First-principles data

## MoCr47C48 (space group P-62m)
r²SCAN results
mean atomic volume: 8.2 Å³ per atom